formula, system, theory, remark, "core-electron binding-energy shift, C 1s, relative to C bonded to 3 H and N in Zr(NEtMe)4 gas, averaged over 4 such sites [eV]", "initial-state part of the C 1s shift (relative to C bonded to 3 H and N in gaseous Zr(NEtMe)4, a mean over 4 such atoms) [eV]", "final-state (screening) part of the C 1s shift (relative to C bonded to 3 H and N in gaseous Zr(NEtMe)4, a mean over 4 such atoms) [eV]"
"trimethylsilylated α-cristobalite SiO2(101) (2.4 OSiMe3/nm², 2.4 OH/nm²)", "C atom (in a molecule with no bond to the surface; bonded to 3 H and N; one of 4 alike) of intact adsorbed Zr(NEtMe)4, coverage 0.61 per nm²", r2SCAN ΔSCF on r2SCAN+rVV10 geometries, not checked against measurements; one of several forms of this termination, -0.78, -0.27, -0.51